First-principles data

Calculations on a Br atom (in Br3Si; bonded to Si, and to Hf of the surface; one of 2 alike) of reacted SiBr4 (split into Br3Si (on Hf and O) and Br (on Hf)) on hydroxylated monoclinic HfO2(-111), with 2.3 terminal OH and 2.3 bridging OH per nm² (coverage 0.76 per nm²) with r2SCAN on r2SCAN+rVV10 geometries (remark: other products may be lower) yield a Bader charge of Br (ground state) of -0.62 e, a Bader charge of Br (with the core hole, counting its charge) of 0.05 e, an adsorbate's gain of Bader electrons with the core hole (which overstates the charge transfer) of 0.18 and a range of the initial-state Br 3d5/2 shifts over the like atoms (highest less lowest) of 0.24 eV.